Calculated properties

Cu$_2$In$_2$MgS$_5$ (space group Cm, #8) by Boltzmann equation in the hybrid HSE06 => ratio of coherences' conductivity κ$_C$ to total lattice thermal conductivity at 300 K (Boltzmann equation, HSE06) 3.00 %, anisotropy factor κ$_{lat}$(max)/κ$_{lat}$(min) at T = 300 K from the BTE with the HSE06 hybrid functional 1.27, lattice thermal conductivity along the least conductive direction at 300 K (BTE, HSE06) 4.79 W/(m K), average phonon broadening relative to mode frequency at 300 K from the BTE with the HSE06 hybrid functional 3.20 %, κ$_l$,avg (HSE06, T = 300 K) 5.4 W/(m K)
chalcopyrite MgSiP2 (space group I-42d) by r2SCAN+rVV10 => ρ 2.29 g/cm³, E$_{compound}$ − E$_{competing}$ phases -78 meV atom⁻¹, E$_{coh}$ 3.95 eV/atom [measured: density = 2.3 g/cm³ (chalcopyrite, 298 K, X-ray)]
O$_2$Th (space group Fm$\bar{3}$m, #225) by HSE06, of the electrons alone, at long wavelengths => double refraction 0.000, refractive index 2.068 [measured: refractive index = 2.2 (visible spectrum)]
Cd$_2$S$_4$Si (space group I$\bar{4}$, #82) by HSE06 hybrid DFT => computed smallest direct band-gap energy E$_g$,dir 3.40 eV, ρ 3.84 g/cm³, E$_{compound}$ − E$_{competing}$ phases 31 meV atom⁻¹
Ca$_3$N$_3$Sn (space group R$\bar{3}$, #148) by r2SCAN meta-GGA => lattice contribution to the thermal conductivity along a at 300 K (Boltzmann transport, r2SCAN functional) 4.69 W/(m K), BTE-calculated b-direction phonon thermal conductivity κ$_{ph}$ at 300 K in r2SCAN 4.69 W/(m K), lattice thermal conductivity along [001] at 300 K obtained by solving the BTE with r2SCAN force constants 3.57 W/(m K), mean free path above which phonons carry half of the heat at 300 K (Boltzmann transport, r²SCAN) 61.1 nm, lattice contribution to the thermal conductivity at 300 K (directional average, single isotope per element, r2SCAN + BTE) 4.34 W/(m K), Γ$_{4ph}$/Γ$_{total}$ of heat-carrying phonons at 300 K (r2SCAN, BTE) 6.8 %
Li$_7$O$_{16}$W$_5$ (space group Cm, #8) by r2SCAN meta-GGA => largest atomic magnetic moment 0.14 Bohr magnetons
Zn2SiSe4 (space group I-42m) by Boltzmann equation in r2SCAN+rVV10 => Wigner coherence term as a fraction of the total lattice thermal conductivity at 300 K (r2SCAN, Boltzmann transport) 1.06 %, anisotropy factor κ$_{lat}$(max)/κ$_{lat}$(min) at T = 300 K from the BTE with the r2SCAN meta-GGA 1.53, worst-direction phonon thermal conductivity k$_{ph}$ at 300 K (Boltzmann transport, r2SCAN) 6.54 W/(m K), r2SCAN Boltzmann-equation mean phonon linewidth relative to frequency at 300 K 0.98 %, isotropic average of the lattice thermal conductivity tensor at 300 K (Boltzmann transport, r2SCAN meta-GGA) 7.69 W/(m K)
Au$_4$NaSr$_2$ (space group P$\bar{1}$, #2) by r2SCAN meta-GGA => bulk modulus B 43 GPa
Bi$_4$Ce$_2$Zn (space group P$\bar{4}$m2, #115) by r2SCAN meta-GGA (remark: the magnetic order is undecided) => largest atomic magnetic moment 1.02 Bohr magnetons, saturation magnetisation μ_0M_s 0.00 T, magnitude of the spin polarisation of the Fermi-level density of states 0.00 %, ferromagnetic stabilization energy relative to the lowest competing magnetic order -3 meV per magnetic atom
ScZr2N3 (space group C2/m) by r2SCAN meta-GGA => atomic volume 11.8 A^3/atom
BaCd (space group Pm-3m) by r2SCAN meta-GGA => net spin moment 0.00 μB per atom
chalcopyrite As$_2$SiZn by r2SCAN+rVV10 with independent particles and HSE06's gap => polarization-dependent absorption edge shift 0.13 eV, high-frequency dielectric constant ε$_∞$ in the independent-particle approximation 10.36, maximum theoretical power conversion efficiency (PCE) of a solar absorber layer 500 nm thick 13.1 %, absorption coefficient at 589 nm 0.10 per μm [measured: electronic permittivity = 10.308 (in the basal plane)]
In$_2$O$_9$Sc$_4$ (space group P$\bar{3}$c1, #165) by r2SCAN meta-GGA => lattice contribution to the thermal conductivity along a at 300 K (Boltzmann transport, r2SCAN functional) 9.49 W/(m K), BTE-calculated b-direction phonon thermal conductivity κ$_{ph}$ at 300 K in r2SCAN 9.49 W/(m K), lattice thermal conductivity along [001] at 300 K obtained by solving the BTE with r2SCAN force constants 9.99 W/(m K), mean free path above which phonons carry half of the heat at 300 K (Boltzmann transport, r²SCAN) 93.9 nm, lattice contribution to the thermal conductivity at 300 K (directional average, single isotope per element, r2SCAN + BTE) 9.70 W/(m K), Γ$_{4ph}$/Γ$_{total}$ of heat-carrying phonons at 300 K (r2SCAN, BTE) 3.5 %
pyrochlore In$_2$Mn$_2$O$_7$ by PBEsol+DMFT at 600 K with no U on the anions, paramagnetic, at long wavelengths => long-wavelength refractive index from DMFT 2.75
In$_3$Se$_2$ (space group R$\bar{3}$m, #166) by G0W0@r2SCAN => G0W0/r2SCAN relative band narrowing at E$_F$ -2 %, occupied bandwidth from G₀W₀ on top of r²SCAN 1.23 eV, quasiparticle residue Z$_F$ at the Fermi surface in G₀W₀ starting from r2SCAN 0.714
Cu$_3$Ga$_4$NdO$_{12}$ (space group Im$\bar{3}$, #204) by r2SCAN+U => shear modulus G 116 GPa, Young's modulus E 295 GPa
Hf7TiO16 (space group P-1) by Boltzmann equation in r2SCAN => r2SCAN Boltzmann-equation mean phonon linewidth relative to frequency at 300 K 1.78 %
AsSe$_2$ (space group P2$_1$, #4) by r2SCAN+rVV10 => atomic volume 25.6 A^3/atom
F$_7$O$_5$V$_4$ (space group P1, #1) by r2SCAN+U (remark: without scattering by spins) => BTE-calculated LTC along the a axis at 300 K using r2SCAN+U 5.29 W/(m K), lattice thermal conductivity along the b axis at 300 K (BTE, r2SCAN+U) 6.34 W/(m K), phonon thermal conductivity in the c direction at 300 K from the BTE with r2SCAN+U force constants 4.77 W/(m K), largest principal value of the r2SCAN+U BTE lattice thermal conductivity tensor at 300 K 7.07 W/(m K), average κ$_L$ at 300 K without isotope scattering (r2SCAN+U, phonon BTE) 5.63 W/(m K)
double perovskite La$_2$LiO$_6$Sb by Boltzmann equation in the hybrid HSE06 => ratio of coherences' conductivity κ$_C$ to total lattice thermal conductivity at 300 K (Boltzmann equation, HSE06) 17.74 %, anisotropy factor κ$_{lat}$(max)/κ$_{lat}$(min) at T = 300 K from the BTE with the HSE06 hybrid functional 1.45, κ$_L$ along the lowest-κ$_L$ direction (HSE06, 300 K) 1.78 W/(m K), average phonon broadening relative to mode frequency at 300 K from the BTE with the HSE06 hybrid functional 4.51 %, mean phonon thermal conductivity at 300 K from Boltzmann transport with the HSE06 hybrid functional 2.22 W/(m K)
NdScO3 (space group Pnma) by HSE06 hybrid DFT => largest eigenvalue of the κ$_l$ tensor at 300 K (HSE06 + BTE) 5.51 W/(m K)
NiRhTeO6 (space group P42nm) by Boltzmann equation in the hybrid HSE06 (remark: without scattering by spins) => anisotropy factor κ$_{lat}$(max)/κ$_{lat}$(min) at T = 300 K from the BTE with the HSE06 hybrid functional 1.40, lattice thermal conductivity along the least conductive direction at 300 K (BTE, HSE06) 26.79 W/(m K), κ$_l$,avg (HSE06, T = 300 K) 30.37 W/(m K)
coesite (O$_2$Si) by r2SCAN meta-GGA => bulk modulus B 105 GPa [measured: bulk modulus = 96 GPa (coesite, single crystal, isothermal, static compression)]
BLiS$_3$Sr (space group Pnma, #62) by r2SCAN meta-GGA => ΔE$_f$ -1.45 eV/atom